Task: estimate the r²SCAN+rVV10 result for Sr3Ge2Si2Te (I-42m).
Answer: mean atomic volume 28.6 Å3/atom

Task: estimate the r2SCAN result for Lu4HfGe3O14 (R-3m).
Answer: mean atomic volume 11.2 Å3/atom

Q: What does r2SCAN give for the (311) facet of γ-Fe?
A: The work function φ is 4.24 eV.
As measured, Fe (γ, Fm-3m) has a work function of 4.31 eV (thermionic).

Q: What does r2SCAN give for TiCoGa<sub>5</sub> (P4/mbm)?
A: The shear modulus is 42 GPa and the Young modulus is 112 GPa.

Task: estimate the r2SCAN result for K2CuVSe4 (Fddd).
Answer: bulk modulus 20 GPa

Task: estimate the r²SCAN+rVV10 result for Sr<sub>3</sub>PbSe<sub>4</sub> (I4/mmm).
Answer: bulk modulus 48 GPa

Task: estimate the r2SCAN result for TaW<sub>4</sub>GeB<sub>2</sub> (I4/mcm).
Answer: shear modulus 151 GPa and Young modulus 388 GPa

Task: estimate the r²SCAN+rVV10 result for RbSr5Cr8P8 (P4/mmm).
Answer: mean atomic volume 22.6 Å3/atom

Task: estimate the r2SCAN result for MoSi (P4/nmm).
Answer: E<sub>form</sub> -0.37 eV/atom

Task: estimate the HSE06 result for Ag3Al2V3O12 (Ia-3d).
Answer: calculated lowest direct bandgap 3.49 eV

Q: What does r²SCAN+rVV10 give for CdVO<sub>3</sub>Cl (Pnma)?
A: The E<sub>form</sub> is -2.00 eV/atom.

Q: What does band alignment (HSE06, as a correction to r²SCAN+rVV10) give for the (01-11) facet of ordered Cs<sub>1.5</sub>K<sub>0.5</sub>TeO<sub>3</sub> (P321) (against: Si) (remark: about 0.6 eV more on a face of like energy)?
A: The energy barrier for hole transfer from silicon at the most stable face with the HSE06 hybrid functional is -0.57 eV and the min(CBO, VBO) vs. Si (HSE06) is -0.57 eV.

Q: What does r²SCAN+rVV10 give for Pb<sub>4</sub>La<sub>2</sub>SnTe<sub>9</sub> (C2/m)?
A: The mean atomic volume is 36.1 Å3/atom.

Q: What does r2SCAN give for W<sub>4</sub>Ga (Fmmm)?
A: The mean atomic volume is 16.0 Å3/atom.

Task: estimate the r2SCAN result for BaPb<sub>7</sub>Zr<sub>7</sub>TcO<sub>24</sub> (R3).
Answer: ρ 7.85 g/cc and energy above the convex hull of competing phases 36 meV/atom

Q: What does r²SCAN+rVV10 give for BaLu<sub>2</sub>Hf<sub>4</sub>S<sub>12</sub> (P-1)?
A: The shear modulus is 26 GPa and the Young modulus is 63 GPa.

Q: What does HSE06 give for SrPtO3 (P63cm)?
A: The calculated lowest direct bandgap is 3.76 eV.

Task: estimate the a calculation of effective masses (r²SCAN on HSE06's structure, without spin-orbit coupling) result for BeSiN<sub>2</sub> (Pmc2<sub>1</sub>).
Answer: energy of the lowest opposite-spin conduction state above the conduction band minimum 0.00 eV, interband spacing to the next-higher band at the electron band edge 2.87 eV, minimum VB1–VB2 splitting over states near the VBM 0.03 eV, hole effective mass in the lightest direction 0.99 mₑ, m<sub>h</sub>* along the heaviest direction 5.58 mₑ and splitting between the spin-up and spin-down valence band maxima 0.00 eV

Task: estimate the r²SCAN+U result for high-pressure (VO)<sub>2</sub>P<sub>2</sub>O<sub>7</sub>.
Answer: ρ 3.43 g/cc and energy above the convex hull of competing phases 7 meV/atom

Q: What does HSE06 give for Ba3(BO3)2 (R-3c)?
A: The calculated electronic band gap is 6.02 eV.

Task: estimate the RPBE result for the (001) facet of Tl<sub>2</sub>Rh<sub>5</sub>O<sub>10</sub> (Cmcm) (remark: relaxed again to a volume 10% larger than its try's).
Answer: O adsorption energy (RPBE) 3.40 eV

Task: estimate the HSE06 result for Al<sub>2</sub>Ge<sub>3</sub>O<sub>9</sub> (P2/m).
Answer: E<sub>form</sub> -2.21 eV/atom

Task: estimate the r²SCAN+U result for GeMoO<sub>4</sub> (P2<sub>1</sub>/c).
Answer: bulk modulus 244 GPa

Task: estimate the r2SCAN result for CaEr2S4 (Pnma).
Answer: mean atomic volume 23.1 Å3/atom

Q: What does PBEsol give for TaRu<sub>3</sub>C (Pm-3m)?
A: The shear modulus is 166 GPa and the Young modulus is 424 GPa.

Task: estimate the HSE06 result for Be4TeO7 (P63mc).
Answer: calculated lowest direct bandgap 4.65 eV and calculated band gap with SOC 4.66 eV

Task: estimate the r²SCAN+U+rVV10 result for K<sub>2</sub>Cu<sub>3</sub>SnO<sub>6</sub> (P-3m1).
Answer: net spin moment 0.00 μB per atom

Q: What does DD-RSH-CAM with spin-orbit coupling give for LiAl<sub>2</sub>TaW<sub>2</sub>N<sub>6</sub> (Cmcm)?
A: The calculated energy by which the lowest direct gap exceeds the band gap with the DD-RSH-CAM functional is 0.78 eV.

Q: What does r2SCAN give for Cr8Mn4Si23 (C2)?
A: The net spin moment is 0.00 μB per atom.

Task: estimate the r²SCAN+rVV10 result for the (100) facet of Nb<sub>3</sub>O<sub>7</sub> (P2<sub>1</sub>/m).
Answer: E<sub>surf</sub> 0.56 J m⁻²

Task: estimate the r²SCAN+rVV10 result for ordered TaTe<sub>0.25</sub>S<sub>1.75</sub> (P6<sub>3</sub>mc).
Answer: largest site-resolved magnetic moment 0.23 Bohr magnetons, magnetic polarization J 0.00 T, magnitude of the spin polarization at the Fermi level 0.00 % and E(lowest non-FM order) − E(FM) -14 meV per magnetic atom

Task: estimate the r²SCAN, from the Fermi surface result for MnFe<sub>3</sub>Co<sub>4</sub> (R-3m).
Answer: directionally averaged Drude plasma energy 5.21 eV